Formula  Space group  experimental value  Functional  Formation energy [eV/atom]
barium copper sulfide fluoride  #129  -  r2SCAN+rVV10  -2.32
MnFe₆Ga₆ intermetallic  #166  -  r2SCAN  -0.06
AgSrTeF  #129  -  r2SCAN+rVV10  -2.17
terbium indium sulfide (Tb₃InS)  #62  -  r2SCAN+rVV10  -1.25
Cr2B  Fddd  -  r2SCAN  -0.22
TiSi₂O₆  #15  -  HSE06  -2.99
rutile chromium(IV) oxide  #136  formation enthalpy -590 kJ/mol (298 K)  r2SCAN  -2.19
NiAs-type PtSn  P63/mmc  formation enthalpy -117 kJ/mol (NiAs type, 298 K)  r2SCAN  -0.62
YV₆Sn₆ intermetallic  #191  -  r2SCAN  -0.26
β-gallium monoselenide  -  GaSe (phase not stated): formation enthalpy -38 kcal/mol (298 K)  r2SCAN+D4  -0.68
cesium silver zirconium telluride (CsAgZrTe₃)  #11  -  r2SCAN+rVV10  -0.97
Zr₃Fe₈Al intermetallic  #160  -  r2SCAN  -0.20